{"compound": "MgZr3Ir2NiAl2", "space_group": "Amm2", "method": "r2SCAN meta-GGA", "density [g/cm³]": 8.507, "mean distance to the nearest neighbour [Å]": 2.611, "mean distance from Al to its 2 nearest neighbours [Å]": 2.431}
{"compound": "monoclinic Cr4AgZnTe5Se3", "space_group": "#8", "method": "r2SCAN meta-GGA", "density [g/cm³]": 6.053, "mean distance to the nearest neighbour [Å]": 2.589, "lattice constant a [Å]": 13.58, "lattice constant b [Å]": 7.883, "lattice constant c [Å]": 7.814, "β of the conventional cell [°]": 124.5}
{"compound": "rhombohedral Pd8Ga6SnGe", "space_group": "#146", "method": "r2SCAN meta-GGA", "density [g/cm³]": 9.885, "mean distance to the nearest neighbour [Å]": 2.567, "lattice constant a [Å]": 7.012, "lattice constant c [Å]": 17.29, "mean distance from Ge to its 13 nearest neighbours [Å]": 2.845, "mean distance from Sn to its 13 nearest neighbours [Å]": 2.895}
{"compound": "orthorhombic Cd3HgSe3S", "space_group": "#38", "method": "r2SCAN meta-GGA", "density [g/cm³]": 5.937, "mean distance to the nearest neighbour [Å]": 2.608, "lattice constant a [Å]": 4.310, "lattice constant b [Å]": 8.610, "lattice constant c [Å]": 12.16, "mean distance from S to its 4 nearest neighbours [Å]": 2.584}
{"compound": "monoclinic BiSbSSe2", "space_group": "#8", "method": "rev-vdW-DF2", "density [g/cm³]": 6.362, "mean distance to the nearest neighbour [Å]": 2.785, "lattice constant a [Å]": 19.08, "lattice constant b [Å]": 4.065, "lattice constant c [Å]": 7.065, "β of the conventional cell [°]": 97.09}
{"compound": "Y3GaCu4O8", "space_group": "C2/m", "method": "r2SCAN meta-GGA", "density [g/cm³]": 5.229, "mean distance to the nearest neighbour [Å]": 1.912, "lattice constant a [Å]": 23.50, "lattice constant b [Å]": 3.412, "lattice constant c [Å]": 5.877, "β of the conventional cell [°]": 104.4}
{"compound": "Mg6SeS5", "space_group": "Pm", "method": "HSE06 hybrid DFT", "density [g/cm³]": 2.296, "mean distance to the nearest neighbour [Å]": 2.456, "lattice constant a [Å]": 7.013, "lattice constant b [Å]": 4.049, "lattice constant c [Å]": 10.08, "β of the conventional cell [°]": 103.4}
{"compound": "monoclinic Al5InGa2Te2Se6", "space_group": "#6", "method": "rev-vdW-DF2", "density [g/cm³]": 4.310, "mean distance to the nearest neighbour [Å]": 2.527, "lattice constant a [Å]": 6.710, "lattice constant b [Å]": 3.881, "lattice constant c [Å]": 16.69, "β of the conventional cell [°]": 97.64}
{"compound": "orthorhombic BaMg2CuIn", "space_group": "#42", "method": "DFT (PBEsol)", "density [g/cm³]": 4.660}
{"compound": "monoclinic NbW2Pt2Si6", "space_group": "#8", "method": "r2SCAN meta-GGA", "density [g/cm³]": 10.62, "mean distance to the nearest neighbour [Å]": 2.505, "lattice constant a [Å]": 8.824, "lattice constant b [Å]": 3.323, "lattice constant c [Å]": 11.20, "β of the conventional cell [°]": 104.0}
{"compound": "NaLiV2Se3S", "space_group": "C2/m", "method": "HSE06 hybrid DFT", "density [g/cm³]": 4.910, "mean distance to the nearest neighbour [Å]": 2.504, "lattice constant a [Å]": 28.30, "lattice constant b [Å]": 3.361, "lattice constant c [Å]": 5.823, "β of the conventional cell [°]": 101.8}
{"compound": "orthorhombic Cd8O5SeTe2", "space_group": "#25", "method": "r2SCAN meta-GGA", "density [g/cm³]": 6.500, "mean distance to the nearest neighbour [Å]": 2.329, "lattice constant a [Å]": 4.148, "lattice constant b [Å]": 8.377, "lattice constant c [Å]": 9.659, "mean distance from O to its 4 nearest neighbours [Å]": 2.258}
{"compound": "rhombohedral TaIrCu3Ni", "space_group": "#160", "method": "r2SCAN meta-GGA", "density [g/cm³]": 13.91, "mean distance to the nearest neighbour [Å]": 2.487, "lattice constant a [Å]": 4.724, "lattice constant c [Å]": 11.54, "mean distance from Cu to its 6 nearest neighbours [Å]": 2.361, "mean distance from Ni to its 6 nearest neighbours [Å]": 2.357}
{"compound": "Zr3TiAu4In8", "space_group": "I4/mmm", "method": "r2SCAN meta-GGA", "density [g/cm³]": 10.39, "mean distance to the nearest neighbour [Å]": 3.009, "lattice constant a [Å]": 8.775, "lattice constant c [Å]": 8.419, "mean distance from Ti to its 12 nearest neighbours [Å]": 3.032, "mean distance from Zr to its 12 nearest neighbours [Å]": 3.071}
{"compound": "AsP3Te6", "space_group": "Cm", "method": "rVV10", "density [g/cm³]": 5.444, "mean distance to the nearest neighbour [Å]": 2.680, "lattice constant a [Å]": 20.04, "lattice constant b [Å]": 4.046, "lattice constant c [Å]": 7.087, "β of the conventional cell [°]": 97.76}
{"compound": "GdCu2", "space_group": "Fd-3m", "method": "DFT (PBEsol)", "density [g/cm³]": 9.527, "mean distance to the nearest neighbour [Å]": 2.747, "mean distance from Gd to its 16 nearest neighbours [Å]": 3.079}
{"compound": "monoclinic Ca2AgAu3Si2S8", "space_group": "#3", "method": "r2SCAN meta-GGA", "density [g/cm³]": 4.918, "mean distance to the nearest neighbour [Å]": 2.280, "lattice constant a [Å]": 6.319, "lattice constant b [Å]": 6.932, "lattice constant c [Å]": 8.418, "β of the conventional cell [°]": 91.74}
{"compound": "monoclinic YbLuO2Cl2", "space_group": "#10", "method": "rev-vdW-DF2", "density [g/cm³]": 6.848, "mean distance to the nearest neighbour [Å]": 2.385, "lattice constant a [Å]": 6.409, "lattice constant b [Å]": 3.700, "lattice constant c [Å]": 9.465, "β of the conventional cell [°]": 103.1}
{"compound": "VCo3Ni2", "space_group": "C2/m", "method": "r2SCAN meta-GGA", "remark": "doubtful", "density [g/cm³]": 8.688, "mean distance to the nearest neighbour [Å]": 2.437, "lattice constant a [Å]": 8.127, "lattice constant b [Å]": 3.381, "lattice constant c [Å]": 5.111, "β of the conventional cell [°]": 110.0}
{"compound": "ZrTiSe6", "space_group": "P-1", "method": "HSE06+D3", "density [g/cm³]": 5.545, "mean distance to the nearest neighbour [Å]": 2.471, "lattice constant a [Å]": 6.445, "lattice constant b [Å]": 6.476, "lattice constant c [Å]": 10.19, "mean distance from Zr to its 8 nearest neighbours [Å]": 2.755}
{"compound": "Ta4Pt4Si3Ge", "space_group": "Cm", "method": "r2SCAN meta-GGA", "density [g/cm³]": 14.73, "mean distance to the nearest neighbour [Å]": 2.506, "lattice constant a [Å]": 8.373, "lattice constant b [Å]": 7.011, "lattice constant c [Å]": 6.996, "β of the conventional cell [°]": 114.2}
{"compound": "orthorhombic HfTi3Pt6Ni6", "space_group": "#42", "method": "r2SCAN meta-GGA", "density [g/cm³]": 14.07, "mean distance to the nearest neighbour [Å]": 2.621, "lattice constant a [Å]": 7.506, "lattice constant b [Å]": 7.656, "lattice constant c [Å]": 15.16, "mean distance from Ti to its 12 nearest neighbours [Å]": 2.671}
{"compound": "monoclinic Li6Ce2Bi3As", "space_group": "#8", "method": "DFT (PBEsol)", "density [g/cm³]": 6.561, "mean distance to the nearest neighbour [Å]": 2.764, "lattice constant a [Å]": 16.49, "lattice constant b [Å]": 4.541, "lattice constant c [Å]": 7.868, "β of the conventional cell [°]": 118.4}
{"compound": "orthorhombic Sc4Si2C", "space_group": "#69", "method": "r2SCAN meta-GGA", "density [g/cm³]": 3.120, "mean distance to the nearest neighbour [Å]": 2.386, "mean distance from C to its 6 nearest neighbours [Å]": 2.216}
{"compound": "monoclinic In2Al2Se3S", "space_group": "#8", "method": "r2SCAN meta-GGA", "density [g/cm³]": 4.023, "mean distance to the nearest neighbour [Å]": 2.446, "lattice constant a [Å]": 11.02, "lattice constant b [Å]": 5.922, "lattice constant c [Å]": 7.009, "β of the conventional cell [°]": 93.94}
{"compound": "monoclinic Zn3CdGe2Pb2As8", "space_group": "#5", "method": "r2SCAN meta-GGA", "density [g/cm³]": 6.033, "mean distance to the nearest neighbour [Å]": 2.493, "lattice constant a [Å]": 8.337, "lattice constant b [Å]": 11.62, "lattice constant c [Å]": 8.338, "β of the conventional cell [°]": 90.00}
{"compound": "monoclinic Al3In2GaP4As2", "space_group": "#8", "method": "HSE06 hybrid DFT", "density [g/cm³]": 3.951, "mean distance to the nearest neighbour [Å]": 2.406, "lattice constant a [Å]": 20.88, "lattice constant b [Å]": 4.016, "lattice constant c [Å]": 6.949, "β of the conventional cell [°]": 109.4}
{"compound": "tetragonal Pt3AuPd2Cu6", "space_group": "#107", "method": "r2SCAN meta-GGA", "density [g/cm³]": 14.02, "mean distance to the nearest neighbour [Å]": 2.620, "lattice constant a [Å]": 3.966, "lattice constant c [Å]": 20.73, "mean distance from Pt to its 12 nearest neighbours [Å]": 2.691, "mean distance from Au to its 12 nearest neighbours [Å]": 2.705}
{"compound": "orthorhombic K3NbO2Se2", "space_group": "#42", "method": "HSE06 hybrid DFT", "density [g/cm³]": 2.728, "mean distance to the nearest neighbour [Å]": 2.340, "lattice constant a [Å]": 9.563, "lattice constant b [Å]": 10.64, "lattice constant c [Å]": 9.572, "mean distance from Se to its nearest neighbour [Å]": 2.470}
{"compound": "monoclinic TaHf2S4Te2", "space_group": "#8", "method": "r²SCAN+D3(BJ)", "density [g/cm³]": 7.048, "mean distance to the nearest neighbour [Å]": 2.572, "lattice constant a [Å]": 18.64, "lattice constant b [Å]": 3.506, "lattice constant c [Å]": 6.944, "β of the conventional cell [°]": 107.0}
{"compound": "hexagonal Sc16SeS", "space_group": "#189", "method": "r2SCAN meta-GGA", "density [g/cm³]": 3.313, "mean distance to the nearest neighbour [Å]": 2.928, "lattice constant a [Å]": 8.274, "lattice constant c [Å]": 7.019, "mean distance from Se to its 6 nearest neighbours [Å]": 2.778, "mean distance from S to its 6 nearest neighbours [Å]": 2.730}
{"compound": "rhombohedral CsRb2Ag3AsP", "space_group": "#160", "method": "HSE06 hybrid DFT", "density [g/cm³]": 4.920, "mean distance to the nearest neighbour [Å]": 2.914, "lattice constant a [Å]": 6.288, "lattice constant c [Å]": 21.69, "mean distance from As to its 3 nearest neighbours [Å]": 2.549, "mean distance from P to its 3 nearest neighbours [Å]": 2.453}